First-principles data

| Compound | Space group | Case | Theory | Remark | Result | measured |
|---|---|---|---|---|---|---|
| indium(II) sulfide | - | P-on-S substitution in a sheet, 25% P-doped | r²SCAN | doubtful | WF 5.97 eV | - |
| YScInN3 | Imm2 | (010) surface, 9.5 Å film | PW91 | - | electron affinity χ 2.49 eV | - |
| monoclinic GaAlN<sub>2</sub> | Cm | neutral missing Ga atom (site 2 of 3), 24-atom supercell | GGA-PBEsol | doubtful | computed width of the largest electronic gap close to E<sub>F</sub> 1.954 eV | - |
| KAgNa2Ti2O6 | C2 | - | LDA | doubtful: it includes the strain energy of another functional's geometry | ΔH<sub>f</sub> -2.39 eV per atom | - |
| inverse spinel dicadmium stannate | Imma | P-on-O substitution (next to 3 Cd and 1 Sn), on 1 of 16 sublattice sites | r²SCAN | doubtful: it includes the strain energy of another functional's geometry | substitutional energy 4.98 eV | - |
| In<sub>2</sub>Ga<sub>2</sub>Se<sub>3</sub>Te | - | As-on-Se substitution (site 3 of 3) in a sheet, 8.33% As-doped | GGA-PBE | doubtful | net spin magnetization integrated over the cell 0.500 μB; largest single-site spin moment (m<sub>max</sub>) 0.174 μB | - |
| orthorhombic ZrPtSi<sub>2</sub> | Pmn2<sub>1</sub> | - | GGA-PBEsol | - | N(E) within ~0.2 eV of E<sub>F</sub> 0.266 states/eV per atom | - |
| rock-salt aluminium arsenide | - | (001) slab, 15.8 Å thin film | PET-MAD-S 1.6 (machine-learned potential) | - | specific surface energy 0.46 J m⁻² | - |
| B20 manganese monogermanide | - | (001) slab, 7.0 Å thin film | PET-OMat-S (machine-learned potential) | - | specific surface energy 1.25 J m⁻² | - |
| rhombohedral GeBi<sub>2</sub>Te<sub>4</sub> | R3m | - | r2SCAN+rVV10 | - | computed VBM–CBM gap 0.39 eV | GeBi2Te4 (R-3m): band gap = 0.2 eV (0 K) |
| trigonal Al<sub>2</sub>NP | P3m1 | Ge-on-Al substitution (3-fold site), on 1 of 18 sublattice sites | MACE-MPA-0 (machine-learned potential) | - | substitutional energy 2.47 eV | - |
| rhombohedral Mg<sub>2</sub>Sn<sub>2</sub>As<sub>3</sub> | R3m | (11-20) slab, 4.0 Å thin film | GGA-PBEsol | - | WF 4.70 eV | - |
| Al2PAs | Cm | (010) surface, 4.0 Å film | SevenNet-0 (machine-learned potential) | - | specific surface energy 0.56 J m⁻² | - |
| B1 aluminium nitride | - | (001) slab, 6.1 Å thin film | GGA-PBEsol | - | electron affinity χ 1.70 eV | AlN (wurtzite, P63mc): electron affinity = 1.9 eV (298 K) |
| trigonal LiTi<sub>3</sub>S<sub>6</sub> | P-3m1 | neutral Li-on-Ti antisite defect (site 2 of 2), 30-atom supercell | GFN1-xTB (tight binding) | doubtful: it relaxed to a cell whose proportions differ from the given one's by over 8% | N(E) within ~0.4 eV of E<sub>F</sub> 0.970 states/eV per atom | - |
| Sb2Te3 | Pnma | sheet, 2 layers | PBE+D3 | - | electron affinity χ 4.21 eV | - |
| diamond cubic Si | Fd-3m | Ge substituting for Si, 1 in 54 | LAK | doubtful: it includes the strain energy of another functional's geometry | substitutional energy 0.10 eV | - |
| rhombohedral Lu<sub>2</sub>FeAl<sub>3</sub> | R-3m | neutral missing Lu atom, vs. pure elements, 24 atoms/cell | MACE-MPA-0 (machine-learned potential) | - | formation energy 2.17 eV | - |
| rutile hafnium dioxide | - | (100) slab, 7.2 Å thin film | HSE06@PBE | - | E<sub>vac</sub> − E<sub>VBM</sub> 8.77 eV | - |
| rhombohedral InBPSb | R3m | neutral missing B atom, 28-atom supercell | r²SCAN | - | maximum displacement of a host atom from its unrelaxed position 0.473 Å | - |
| inverse spinel magnesium gallium oxide | Imma | neutral Ga-on-Mg antisite defect, vs. pure elements, 28 atoms/cell | GGA-PBE | - | formation energy 3.35 eV | - |
| cubic Na<sub>2</sub>PtH<sub>6</sub> | Fm-3m | - | SCAN | - | computed direct gap E<sub>g</sub>,dir 4.763 eV | - |
| Sc3YAl2N6 | C2 | - | HSE06 | - | computed VBM–CBM gap 2.05 eV | - |
| SrCdZnAs2 | P3m1 | (11-20) surface, 6.5 Å film | HSE06@PBE | - | electron affinity χ 3.27 eV | - |